According to DFT-r2SCAN, grain-boundary Au in bcc Mo, S3 (112)[1-10] symmetric tilt boundary (one solute atom per 0.73 nm²) (remark: this method missed its lab check) has an E_seg at the most favorable segregation site, relative to a substitutional site in bulk Mo (negative if bound) of -0.54 eV.